{"compound": "Sb2STe2", "system": "atomically thin sheet, biaxial in-plane strain ε = +1.5%", "method": "GGA-PBEsol", "remark": "without LO-TO splitting", "top zone-centre optical mode [cm-1]": 219}
{"compound": "PbSi3C3Sn", "space_group": "P3m1", "method": "GGA-PBEsol", "density ρ [g/cm^3]": 5.867, "mean distance to the closest neighbouring atom [Å]": 2.032, "unit-cell edge length a [Å]": 3.209, "lattice constant c [Å]": 14.16, "average nearest-neighbor distance at the 4-coordinate Pb site [Å]": 3.106}
{"compound": "SnSi3Ge4", "space_group": "Amm2", "method": "TASK", "theoretical band-gap energy [eV]": 0.61}
{"compound": "Mn-Ni-Zn compound Mn4NiZn5", "space_group": "Cmmm", "system": "biaxially strained by +3% in the (001) plane", "method": "GGA-PBEsol", "magnetic moment per atom [μB per atom]": 1.15}
{"compound": "Mo2Si5C7", "space_group": "R3m", "system": "external pressure of 4 GPa", "method": "GFN1-xTB (tight binding)", "V/N [Å^3/atom]": 11.8}
{"compound": "GeBi3SbS7", "space_group": "P3m1", "system": "biaxially strained by -3% in the (0001) plane", "method": "rev-vdW-DF2", "me* [mₑ]": 0.23}
{"compound": "BAl2Sb3", "space_group": "I-4m2", "method": "SevenNet-l3i5 (machine-learned potential)", "remark": "without LO-TO splitting", "top zone-centre optical mode [cm-1]": 425}
{"compound": "Pt", "space_group": "Fm-3m", "method": "r²SCAN", "density of states N(E) averaged over approximately EF ± 0.2 eV [states/eV per atom]": 1.753, "mean Fermi velocity ⟨vF⟩ [10⁵ m/s]": 4.270, "modulus of rigidity (Hill average) [GPa]": 53.19, "VRH Young's modulus [GPa]": 149.8, "c11 [GPa]": 331.7, "c12 [GPa]": 243.3, "experimental value": "shear modulus 60.9 GPa (fcc, 298 K, annealed), Young's modulus 168 GPa (isotropic), C11 347 GPa (fcc), C12 251 GPa (cubic, single crystal, 298 K)"}
{"compound": "MnGeS2", "space_group": "C2/m", "method": "MACE-MPA-0 (machine-learned potential)", "V/N [Å^3/atom]": 19.0}
{"compound": "Ga5PAs2Sb2", "space_group": "Cm", "method": "MACE-MPA-0 (machine-learned potential)", "V/N [Å^3/atom]": 25.3}
{"compound": "LaBiSc2O6 (lanthanum bismuth scandium oxide)", "space_group": "R32", "system": "external pressure of 7.5 GPa", "method": "GGA-PBEsol", "theoretical band-gap energy [eV]": 1.85}
{"compound": "Fe-Ni compound Fe2Ni", "space_group": "Cmcm", "method": "GGA-PBE", "ΔEf [eV atom⁻¹]": 0.01}
{"compound": "SrMgMn2O5", "space_group": "Pmmm", "method": "GGA-PBEsol", "remark": "not the ground state", "V/N [Å^3/atom]": 11.5}
{"compound": "TiSi3O8", "space_group": "C2/m", "method": "GGA-PBE", "remark": "doubtful", "me* [mₑ]": 2.51}
{"compound": "Ge5Si9", "space_group": "R3m", "system": "biaxially strained by -3% in the (10-10) plane", "method": "MACE-MPA-0 (machine-learned potential)", "strain energy [meV per atom]": 20.34, "average in-plane stress (tensile positive) [GPa]": -5.230}
{"compound": "Pt3TeSSe4", "system": "atomically thin sheet, -0.8% uniaxial strain along the shortest lattice vector", "method": "GGA-PBEsol", "unit-cell edge length a [Å]": 3.680, "lattice parameter b [Å]": 19.31, "mean distance to the closest neighbouring atom [Å]": 2.476, "geometric thickness (center to center of the outermost atoms) [Å]": 2.949, "minimum first-shell distance around Pt [Å]": 2.394, "longest Pt bond length in the first coordination shell [Å]": 2.638}